Simulation summary

According to r2SCAN+rVV10, the reaction O-H* + WCl5 → O-WCl4* + HCl at a full inhibitor layer of acetic acid (bound by AcOH + OH* → C2H3O2* + H2O; 3.4 per nm²) on amorphous SiO2 with 4.1×10¹⁴ OH/cm² (slab cell with a surface area of 1.45 nm²) (remark: not checked against measurements; one patch of a glass that a learned potential made; the slab has a lower form) has an ETS − E(separated reactants) of 1.34 eV, an activation energy from the adsorbed state of 2.64 eV, a ΔE‡ shift of the TS level by the inhibitor (inhibited − uninhibited, best site on each) of 1.89 eV, an energy change of reaction from isolated reactants to adsorbed products of 1.06 eV and an E(separated products) − E(separated reactants) of -0.20 eV.

According to rev-vdW-DF2//r2SCAN+rVV10, the reaction [C11H19O2]* + Hf(NMe2)4 → NMe2* + [C11H19O2]Hf(NMe2)3* (Hf(NMe2)4 = tetrakis(dimethylamido)hafnium) at a full inhibitor layer of 2,2,6,6-tetramethyl-3,5-heptanedione (enol) (bound by Hthd → C11H19O2* + ½ H2; 1.9 per nm²) on pristine Ru(0001) (slab cell with a surface area of 1.57 nm²) (remark: not checked against measurements; from a constrained structure, not a true saddle) has an ETS − E(separated reactants) of 2.98 eV and an activation energy from the adsorbed state of 3.55 eV.